| Formula | Space group | Case | Method | Result | expt. |
|---|---|---|---|---|---|
| FeGaO3 | R-3 | -1.5% uniaxial strain parallel to [1-100] | DFT (PBEsol) | V/N 9.8 A^3/atom | - |
| V3MoO8 | C2/m | ε_biax = +0.75% in the (001) plane | SevenNet-l3i5 (machine-learned potential) | E(ε) − E(0) 3.403 meV atom⁻¹; average in-plane stress (σxx + σyy)/2 (tensile > 0) 0.605 GPa | - |
| Mo2Se3Te | P3m1 | +2.4% biaxial (0001) strain at constant perpendicular cell length | PBE+D2 | conduction-band effective mass 0.69 mₑ | - |
| Bi4Pt | P4/nbm | - | DFT (PBE) | density of states at the Fermi level 0.456 states/eV per atom | - |
| SiGe | Pmma | - | hybrid DFT (HSE06) | calculated VBM–CBM gap 0.91 eV | Si0.5Ge0.5 (alloy, amorphous): optical gap = 1.45 eV (film, hydrogenated a-Si,Ge:H, about 50 at.% Ge, glow discharge, Tauc plot) |
| Ni2GeSi | Pmc21 | +3% uniaxial strain parallel to [100] | DFT (r2SCAN) | electronic density of states near the Fermi level (within about 0.2 eV) 0.256 states/eV per atom; E(ε) − E(0) 3.563 meV atom⁻¹; σ (uniaxial, tension positive) 3.121 GPa | - |
| Mg4LaSi3 | P4/mmm | - | PET-OMAD-S (machine-learned potential) | elastic stiffness constant C44 31.82 GPa; Poisson's ratio (Hill) 0.275; longitudinal acoustic velocity (polycrystalline average) 5.682 km s⁻¹; polycrystalline transverse sound velocity 3.164 km s⁻¹; Debye characteristic temperature from elastic data 380.4 K | - |
| PdRuSi | P-62m | - | r2SCAN+rVV10 | total magnetic moment per atom 0.20 μB per atom | - |
| Sn4Co8Er3 | P63mc | - | DFT (PBE) | V/N 16.8 A^3/atom | - |
| 1T-tantalum(IV) selenide | - | ε_biax = -1.5% in the (0001) plane | r2SCAN+rVV10 | electronic density of states near the Fermi level (within about 0.2 eV) 0.473 states/eV per atom; Fermi velocity averaged over the Fermi surface 5.635 10⁵ m/s; E(ε) − E(0) 5.585 meV atom⁻¹; average in-plane stress (σxx + σyy)/2 (tensile > 0) -2.681 GPa | - |
| NbTaK2O6 | Pm | ε_biax = -0.75% in the (001) plane | PET-MAD-S 1.6 (machine-learned potential) | V/N 12.9 A^3/atom | - |
| GeSi2C3 | P3m1 | fixed SnSi2C3 cell | HSE06+D3(BJ) | calculated VBM–CBM gap 2.24 eV | - |